Calculated properties

Formula  Symmetry  Case  Theory  Remark  Result  lab value
SrHfZn2  P4/mmm, no. 123  (110) surface, 4.9 Å film  MACE-MPA-0 (machine-learned potential)  -  surface energy per unit area 0.79 J/m^2  -
GaAlNP  P3m1, no. 156  (11-20) surface, 7.0 Å film  DFT-PBE  -  E_vac − E_VBM 5.41 eV  -
Ni2Cu3  I4/mmm, no. 139  (110) surface, 3.5 Å film  DFT-r2SCAN  doubtful: it includes the strain energy of another functional's geometry  surface energy per unit area 2.01 J/m^2  -
PbAl2O4  Ama2  -  HSEsol  -  calculated largest energy gap near the Fermi level 5.107 eV; calculated HOMO-LUMO gap 5.107 eV  -
3C-aluminum nitride  -  (110) surface, 4.6 Å film  DFT-PBEsol  -  E_vac − E_VBM 5.22 eV  AlN (P63mc): ionisation energy = 9.5 eV (air-exposed epitaxial film, unchanged after sputter and anneal, synchrotron ARUPS)
TaSn2S5Se  Cm, no. 8  two-dimensional structure, 2 layers  DFT (LDA)  doubtful  workfunction 6.05 eV  -
2H-SiC  P63mc  In substituting for Si, under -0.75% of biaxial strain in the (0001) plane, 1 in 18  DFT-PBEsol  -  a-axis lattice constant 3.052 Å; c-axis lattice parameter 5.143 Å; mean distance between the dopant and its 4 nearest neighbours 2.116 Å; relative change in volume per atom 1.421 %  -
T′-lanthanum cuprate  -  (100) surface, 5.9 Å film  DFT-PBEsol  doubtful  mean density of states in a window of roughly ±0.2 eV centred on EF 0.226 states/eV per atom  -
Mn2CdSi  P4/mmm, no. 123  (110) surface, 3.9 Å film  DFT-PBEsol  -  mean density of states in a window of roughly ±0.2 eV centred on EF 0.840 states/eV per atom; spin polarisation of the electronic states near the Fermi level -31.74 %; highest spin magnetic moment among all atomic sites 2.942 μ_B  -
LuTaO4  P2/c  (001) surface, 5.2 Å film  PBE+rVV10L  -  electron affinity (EA) 3.54 eV  -
CrSi2-type HfSn2  -  (0001) surface, 5.1 Å film  DFT-PBEsol  -  mean density of states in a window of roughly ±0.2 eV centred on EF 0.902 states/eV per atom  -
AuGa  Pnma  (001) surface, 12.7 Å film  DFT-PBEsol  -  surface energy per unit area 1.10 J/m^2  -
Cd3Zn3S4Se2  P3m1  Ga substituting for Cd (site 2 of 3), 1 in 9  DFT (LDA)  doubtful: it includes the strain energy of another functional's geometry  substitutional energy 0.71 eV  -
K2SeS2  Cc, no. 9  P_Se defect, 1 in 6  PBE0@PBE  -  calculated largest energy gap near the Fermi level 2.202 eV; calculated HOMO-LUMO gap 2.202 eV; net spin magnetisation per cell 1 μ_B; highest spin magnetic moment among all atomic sites 0.200 μ_B  -
WSiO4  I4_1md, no. 109  -  DFT-PBE  -  calculated smallest valence-to-conduction band gap at the same k-point 0.379 eV  -
In2GaP3  P3m1  neutral In-on-Ga antisite (site 2 of 2), 36-atom cell  PBEsol0  -  calculated largest energy gap near the Fermi level 2.088 eV; calculated HOMO-LUMO gap 2.088 eV  -
ordered Si0.5Ge0.25Sn0.25  Cm, no. 8  (010) surface, 7.7 Å film  DFT-PBEsol  -  workfunction 4.46 eV  -
Sn3PbO4  -  neutral Pb vacancy in a sheet, 32-atom cell, from the pure elements  r²SCAN+rVV10  doubtful: it includes the strain energy of another functional's geometry  E_form 2.90 eV  -
ordered AlP0.5Sb0.5  Pmm2, no. 25  Pb_Al defect (next to 3 P and 1 Sb), 1 in 12  DFT-PBEsol  doubtful  net spin magnetisation per cell 0.320 μ_B; highest spin magnetic moment among all atomic sites 0.036 μ_B  -
Cu2MnGaTe4  I-4, no. 82  Cd_Ga defect, 1 in 4  DFT-PBE  -  mean density of states in a window of roughly ±0.4 eV centred on EF 0.344 states/eV per atom; spin polarisation of the electronic states near the Fermi level 66.53 %; net spin magnetisation per cell 15.03 μ_B; highest spin magnetic moment among all atomic sites 3.746 μ_B  -
SrPd2As2  P4/mmm, no. 123  -  AM05+SOC  -  mean density of states in a window of roughly ±0.4 eV centred on EF 0.428 states/eV per atom  -
LiC6  P6/mmm  (10-10) surface, 14.9 Å film  MACE-MPA-0 (machine-learned potential)  -  surface energy per unit area 3.65 J/m^2  -
WMoSSe3  Cm, no. 8  two-dimensional structure, 2 layers  PBE+D3(BJ)  -  cleavage energy Ecl 0.55 J/m^2  -
wurtzite indium antimonide  P6_3mc, no. 186  (10-10) surface, 11.9 Å film  PET-MAD-S 1.6 (machine-learned potential)  -  surface energy per unit area 0.40 J/m^2  -
FePdSi4  R-3m  Ni substituting for Pd, 1 in 4  DFT (LDA)  doubtful: it includes the strain energy of another functional's geometry  substitutional energy -0.55 eV  -
ordered Ta0.5Nb1.5O5  Cm, no. 8  -  SevenNet-l3i5 (machine-learned potential)  -  volume 14.4 A^3/atom  -
gallium phosphate  I-4, no. 82  neutral P_i defect, 30-atom cell  DFT-PBEsol  -  largest atomic shift in the host crystal 1.736 Å  -
AlCu  P-6m2, no. 187  neutral V_Cu defect, 36-atom cell  DFT-PBE  -  mean outward relaxation of the nearest neighbours around the defect -0.022 Å; largest atomic shift in the host crystal 0.081 Å  -
Ga3PAs2  I-4m2, no. 119  -  HSE06@PBE  -  calculated electronic band gap 1.71 eV  -
ordered CaBr1.5Cl0.5  Pm, no. 6  -  DFT-PBEsol  -  mass density 3.194 g cm⁻³; ⟨dNN⟩ 2.800 Å; a-axis lattice constant 6.436 Å; length of lattice vector b 4.257 Å; c-axis lattice parameter 6.747 Å; β angle of the conventional unit cell 92.04 °  -
Ni3Al4  C2/m, no. 12  (001) surface, 9.0 Å film  vdW-DF2  -  workfunction 4.27 eV  -
BiSbSe3  -  P_Se defect (next to 3 Sb) in a sheet, 1 in 21  HSEsol  doubtful  electron affinity (EA) 5.83 eV  -